Computed values

[GW (G₀W₀@PBE)] titanium monosilicide in Cmmm, no. 65, [001] axis strained by +1.5%, remaining dimensions unchanged: electronic density of states near the Fermi level (within about 0.2 eV) = 0.528 states/eV per atom, mean carrier speed at the Fermi energy = 4.709 10⁵ m/s
[TM] Nb₂FeIr₃ in Cmmm, no. 65: electronic density of states near the Fermi level (within about 0.2 eV) = 0.546 states/eV per atom, spin polarization near EF = -20.52 %, highest spin magnetic moment among all atomic sites = 1.717 μB
[r2SCAN+D4] Ga₃AlPSb₃ in R3m, no. 160: electronic density of states near the Fermi level (within about 0.2 eV) = 0.032 states/eV per atom
[r2SCAN] Fe₂Co in P3̄m1, no. 164, (0001) plane strained biaxially by -1.2%: electronic density of states near the Fermi level (within about 0.2 eV) = 0.369 states/eV per atom, mean carrier speed at the Fermi energy = 6.325 10⁵ m/s, spin polarization near EF = -31.90 %, highest spin magnetic moment among all atomic sites = 2.836 μB, orbital magnetic moment μL of the most magnetic species = 0.053 μB, strain energy = 4.525 meV/atom
[PBEsol] UPAs in P4/nmm: electronic density of states near the Fermi level (within about 0.2 eV) = 1.500 states/eV per atom, spin polarization near EF = 68.93 %, highest spin magnetic moment among all atomic sites = 1.145 μB
[r2SCAN] Ba₂Cu₂AsSbF₂ in P4mm, no. 99, (001) plane strained biaxially by +1.2%: electronic density of states near the Fermi level (within about 0.2 eV) = 0.343 states/eV per atom, average in-plane stress (tensile positive) = 0.898 GPa
[PBEsol] Ni₄AuIn in C2/m, no. 12, keeping the Pd₄AuIn lattice: electronic density of states near the Fermi level (within about 0.2 eV) = 1.764 states/eV per atom, spin polarization near EF = -52.16 %, highest spin magnetic moment among all atomic sites = 0.308 μB
[LDA] PdCu2Al3 in P4/mmm, -1.6% biaxial strain in the (001) plane: electronic density of states near the Fermi level (within about 0.2 eV) = 0.218 states/eV per atom
[N12] Pd7Ni3 in C2/m: electronic density of states near the Fermi level (within about 0.2 eV) = 1.658 states/eV per atom, spin polarization near EF = -60.22 %, highest spin magnetic moment among all atomic sites = 0.774 μB
[SOGGA] V₃Al in P6₃/mmc, no. 194: electronic density of states near the Fermi level (within about 0.2 eV) = 1.554 states/eV per atom
[MS2] LaAuSbBi in Pmm2, no. 25 (remark: doubtful): electronic density of states near the Fermi level (within about 0.2 eV) = 0.323 states/eV per atom
[r2SCAN+rVV10] W₂TaSe₄Te₂ in P3m1, no. 156: electronic density of states near the Fermi level (within about 0.2 eV) = 0.526 states/eV per atom
[rVV10] La3S4 in R-3m: electronic density of states near the Fermi level (within about 0.2 eV) = 0.350 states/eV per atom, isotropic shear modulus μ (Hill approximation) = 12.95 GPa, VRH Young's modulus = 34.90 GPa, elastic constant C11 = 88.11 GPa, elastic constant C12 = 31.91 GPa, elastic constant C13 = 22.59 GPa
[PBEsol] Pt3Ir2Co5 in P3m1, +2.25% biaxial strain in the (0001) plane, other dimensions held: electronic density of states near the Fermi level (within about 0.2 eV) = 1.239 states/eV per atom, spin polarization near EF = -23.54 %, highest spin magnetic moment among all atomic sites = 1.940 μB, average in-plane stress (tensile positive) = 13.22 GPa
[revTPSS] MgAuAs in P6₃/mmc, no. 194, keeping the MgAuP lattice: electronic density of states near the Fermi level (within about 0.2 eV) = 0.207 states/eV per atom
[r2SCAN] Y₅CoAg₄ in P4/mmm, no. 123: electronic density of states near the Fermi level (within about 0.2 eV) = 0.677 states/eV per atom, spin polarization near EF = 1.48 %, highest spin magnetic moment among all atomic sites = 1.564 μB